First-principles data

Compound	Symmetry	Theory	Remark	E_f [eV per atom]
Bi2S2Te	R3m	DFT-LDA	-	-0.4
Ti3Mo2Al	P4/mmm	rSCAN	doubtful: it includes the strain energy of another functional's geometry	-0.2
TiRhCoTl	I-4m2	r2SCAN meta-GGA	doubtful: it includes the strain energy of another functional's geometry	-0.2
Li2NaTa3O9	P-3m1	DFT (PBEsol)	-	-2.7